a dielectric-dependent hybrid + spin-orbit coupling predicts that the β-Al0.75In0.5Ga0.75O3/β-Ga2O3 heterojunction grown on β-Al0.75In0.5Ga0.75O3(−201) (remark: this method failed a lab check: barrier for holes) has a valence-band edge of β-Al0.75In0.5Ga0.75O3 above that of β-Ga2O3 of 0.195 eV.
HSE06 + spin-orbit coupling predicts that the InAs1−xSbx (x = 0.4375)/InAs1−xSbx (x = 0.3125) heterojunction grown on InAs0.6875Sb0.3125(001) (remark: a layer has next to no gap) has a valence-band edge of InAs0.5625Sb0.4375 above that of InAs0.6875Sb0.3125 of 0.0895 eV and a calculated Eg(InAs0.5625Sb0.4375) of 0.0320 eV.
HSE06 + spin-orbit coupling predicts that the InAs1−xPx (x = 0.3125)/Cd0.875Mg0.125S0.8125Se0.1875 heterojunction grown on InP(110) has a valence-band edge of InAs0.6875P0.3125 above that of Cd0.875Mg0.125S0.8125Se0.1875 of 1.36 eV, a calculated Eg(InAs0.6875P0.3125) of 0.660 eV and a calculated Eg(Cd0.875Mg0.125S0.8125Se0.1875) of 2.16 eV.
a dielectric-dependent hybrid + spin-orbit coupling predicts that the β-(AlxIn1−x)2O3 (x = 0.75)/β-(InxGa1−x)2O3 (x = 0.125) heterojunction grown on β-In0.25Ga1.75O3(010) (remark: this method failed a lab check: barrier for holes) has a valence-band edge of β-Al1.5In0.5O3 above that of β-In0.25Ga1.75O3 of -0.168 eV.